- α-cristobalite SiO2(101) with 4.9 single silanols per nm², reaction Zn-O-H* + SiH3(NiPr2) → Zn-O-SiH3* + HNiPr2 (next cycle's ligand exchange; following O-H* + ZnMe2 → O-ZnMe* + CH4 and then O-ZnMe* + H2O → O-Zn(OH)* + CH4; the grafted Zn is bonded to one O and one OH of the surface), 1.63 nm² cell: HSE06-D3(BJ)//r2SCAN+rVV10 (remark: r2SCAN+rVV10 missed its lab check on barriers; a barrierless path may exist; a lower path may exist; the reference surface relaxed to a lower form) Ea (from the adsorbed state) 0.53 eV, ΔE‡ relative to separated reactants -0.25 eV, ΔE‡_rev (adsorbed products → TS) 0.80 eV, effective barrier with desorption included (largest climb from any state to a later one along the reaction path) 0.53 eV
- adatom-reconstructed clean Ge(111)-2×2, reaction Si3H8(g) → Si3H7* + H* (dissociative adsorption; Si3H7 goes to the Ge rest atom and H to the Ge adatom) at an adatom and the nearest rest atom (bare Ge and bare Ge), A = 1.66 nm² per surface cell: RPBE//r2SCAN+rVV10 (remark: r2SCAN+rVV10 missed its lab check on barriers) activation barrier from the adsorbed state 0.97 eV, apparent activation energy (TS relative to the separated reactants) 1.24 eV, backward reaction barrier 1.32 eV, overall reaction barrier, maximum energy rise from any state to a subsequent state 1.24 eV
- β-Si3N4(0001) with 6.0 NH2 and 6.0 NH per nm², reaction Si-N-H* + AlMe3 → Si-N-AlMe2* + CH4 (next cycle's ligand exchange; following N-H* + SiCl4 → N-SiCl3* + HCl and then N-SiCl3* + NH3 → N-SiCl2(NH2)* + HCl and then N-SiCl2(NH2)* + NH3 → N-SiCl(NH2)2* + HCl and then N-SiCl(NH2)2* + NH3 → N-Si(NH2)3* + HCl; the grafted Si is bonded to one NH of the surface), 1.50 nm² cell: rev-vdW-DF2//r2SCAN+rVV10 (remark: r2SCAN+rVV10 missed its lab check on barriers) Ea (from the adsorbed state) 1.16 eV, ΔE‡ relative to separated reactants -0.28 eV, ΔE‡_rev (adsorbed products → TS) 1.69 eV
- pristine Al(111) surface, etch step CH3Cl(g) → CH3 (on 1 Al) + Cl (on 1 Al) (CH3Cl breaking its C-Cl bond), surface area of 1.10 nm² per cell: rev-vdW-DF2//r2SCAN+rVV10 (remark: not checked against measurements) intrinsic activation energy (relative to the adsorbed reactant) 0.60 eV, energy of the transition state relative to the isolated reactants 0.34 eV, backward reaction barrier 2.09 eV, overall activation energy, taken as the largest climb from any state to a later one 0.60 eV
- bare InP(110), reaction SiH3(NiPr2) → SiH3* + NiPr2* (dissociative adsorption), 1.47 nm² cell: RPBE//r2SCAN+rVV10 (remark: r2SCAN+rVV10 missed its lab check on barriers; a lower path may exist) activation barrier from the adsorbed state 1.15 eV, apparent activation energy (TS relative to the separated reactants) 1.87 eV, backward reaction barrier 0.85 eV, overall reaction barrier, maximum energy rise from any state to a subsequent state 1.87 eV
- (111)B-oriented GaAs with a clean 2×2 surface, reaction PH2C(CH3)3(g) → PHC(CH3)3* + H* (dissociative adsorption) at two atoms of one trimer (bare As and bare As), A = 1.66 nm² per surface cell: RPBE//r2SCAN+rVV10 (remark: r2SCAN+rVV10 missed its lab check on barriers) activation barrier from the adsorbed state 2.06 eV, apparent activation energy (TS relative to the separated reactants) 2.34 eV, backward reaction barrier 1.35 eV, overall reaction barrier, maximum energy rise from any state to a subsequent state 2.34 eV
- hydrogenated amorphous silicon carbide (SiC:H) with 42% H (modelled as Si40C44H60), reaction Si-H + CH3OH → Si-OCH3 + H2 of one molecule with one Si-H bond, at the bond with the lowest transition state found: r2SCAN+rVV10 (remark: barely checked against measurements; the glass is a bond-switching model; probably about 0.2 eV too low, to judge by coupled cluster on molecules) transition-state energy above the molecule's lowest state beside the bond 1.52 eV
- otherwise H-covered Si(110), reaction SiH2CH3* → SiH* + CH4(g) (elimination from an adsorbed fragment; the group's CH3 leaves with one of its own H atoms) at two bonded surface atoms (Si-SiH2CH3 and Si-H), 1.25 nm² cell: RPBE//r2SCAN+rVV10 (remark: not checked against measurements) ΔE‡ (largest minimum-to-saddle-point energy rise) 2.63 eV